{"formula": "La₃Cu₃Ag", "sg": "C2/m, No. 12", "xc": "DFT (r2SCAN)", "density of states at the Fermi level [per eV per atom]": 0.77}
{"formula": "Ca₂PdGa₇", "sg": "P-4m2, No. 115", "xc": "DFT (r2SCAN)", "density of states at the Fermi level [per eV per atom]": 0.29}
{"formula": "CrMn₂Zn", "sg": "Fm-3m, No. 225", "xc": "DFT (r2SCAN)", "density of states at the Fermi level [per eV per atom]": 0.44}
{"formula": "YNi₁₂B₆", "sg": "R-3m, No. 166", "xc": "DFT (r2SCAN)", "density of states at the Fermi level [per eV per atom]": 0.47}
{"formula": "MgPd₄Au", "sg": "Cmmm, No. 65", "xc": "DFT (r2SCAN)", "density of states at the Fermi level [per eV per atom]": 0.58}
{"formula": "ZrPdP", "sg": "Pnma", "xc": "DFT (r2SCAN)", "density of states at the Fermi level [per eV per atom]": 0.45}
{"formula": "AgTi₃Te₆", "sg": "R-3, No. 148", "xc": "r2SCAN+rVV10", "density of states at the Fermi level [per eV per atom]": 0.48}
{"formula": "V₅Ru₆In", "sg": "Immm, No. 71", "xc": "DFT (r2SCAN)", "density of states at the Fermi level [per eV per atom]": 0.85}
{"formula": "Sc₄Pd₇Ge₆", "sg": "Im-3m, No. 229", "xc": "DFT (r2SCAN)", "density of states at the Fermi level [per eV per atom]": 0.54}
{"formula": "LaPd₂Sn₃", "sg": "Pbcm, No. 57", "xc": "DFT (r2SCAN)", "density of states at the Fermi level [per eV per atom]": 0.37}
{"formula": "Ti₅ZnIn₂", "sg": "I4/mmm, No. 139", "xc": "DFT (r2SCAN)", "density of states at the Fermi level [per eV per atom]": 0.90}
{"formula": "Sr₆BiO₈", "sg": "Fm-3m, No. 225", "xc": "DFT (r2SCAN)", "density of states at the Fermi level [per eV per atom]": 0.20}
{"formula": "Ti5FeNi4", "sg": "P4/mmm", "xc": "DFT (r2SCAN)", "density of states at the Fermi level [per eV per atom]": 0.80}
{"formula": "La₃Cu₂Au", "sg": "P-3m1, No. 164", "xc": "DFT (r2SCAN)", "density of states at the Fermi level [per eV per atom]": 0.73}
{"formula": "Zr₃Co₂NiAl₃", "sg": "P-62m, No. 189", "xc": "DFT (r2SCAN)", "density of states at the Fermi level [per eV per atom]": 0.52}
{"formula": "BaNi5Si2", "sg": "Immm", "xc": "DFT (r2SCAN)", "density of states at the Fermi level [per eV per atom]": 0.58}
{"formula": "Sc₃Ni₈Ge", "sg": "R3m, No. 160", "xc": "DFT (r2SCAN)", "density of states at the Fermi level [per eV per atom]": 0.75}
{"formula": "VCrZn₄", "sg": "F-43m, No. 216", "xc": "DFT (r2SCAN)", "density of states at the Fermi level [per eV per atom]": 0.47}
{"formula": "Zr₂GaP", "sg": "P2₁/m, No. 11", "xc": "DFT (r2SCAN)", "density of states at the Fermi level [per eV per atom]": 0.29}
{"formula": "Mn₅GeB₂", "sg": "I4/mcm, No. 140", "xc": "DFT (r2SCAN)", "density of states at the Fermi level [per eV per atom]": 0.57}
{"formula": "HoPdIn", "sg": "P-62m, No. 189", "xc": "DFT (r2SCAN)", "density of states at the Fermi level [per eV per atom]": 0.75}
{"formula": "Au₃InBi", "sg": "P2₁/m, No. 11", "xc": "DFT (r2SCAN)", "density of states at the Fermi level [per eV per atom]": 0.38}
{"formula": "Sm₁₀Au₃As₈O₁₀", "sg": "I4/m, No. 87", "xc": "DFT (r2SCAN)", "density of states at the Fermi level [per eV per atom]": 0.050}
{"formula": "La₄Ir₂Sn₃Ge₂", "sg": "C2/m, No. 12", "xc": "DFT (r2SCAN)", "density of states at the Fermi level [per eV per atom]": 0.60}
{"formula": "YZrIr₄", "sg": "F-43m, No. 216", "xc": "DFT (r2SCAN)", "density of states at the Fermi level [per eV per atom]": 0.63}
{"formula": "Ag₂Au₅Al", "sg": "Pbam, No. 55", "xc": "DFT (r2SCAN)", "density of states at the Fermi level [per eV per atom]": 0.28}
{"formula": "VPd3Pt4", "sg": "I4/mmm", "xc": "DFT (r2SCAN)", "density of states at the Fermi level [per eV per atom]": 1.23}
{"formula": "La₄Pd₂Ag₅", "sg": "P2/m, No. 10", "xc": "DFT (r2SCAN)", "density of states at the Fermi level [per eV per atom]": 0.67}
{"formula": "ordered SnTa₀.₅Nb₀.₅Se₂", "sg": "P-6m2, No. 187", "xc": "DFT (r2SCAN)", "density of states at the Fermi level [per eV per atom]": 0.30}
{"formula": "Pt₂ZrAl", "sg": "Pnma, No. 62", "xc": "DFT (r2SCAN)", "density of states at the Fermi level [per eV per atom]": 0.32}
{"formula": "Sr₃Ir₂Ge₄", "sg": "C2/m, No. 12", "xc": "DFT (r2SCAN)", "density of states at the Fermi level [per eV per atom]": 0.51}
{"formula": "Cu₃AuZn₆", "sg": "P2₁/m, No. 11", "xc": "DFT (r2SCAN)", "density of states at the Fermi level [per eV per atom]": 0.24}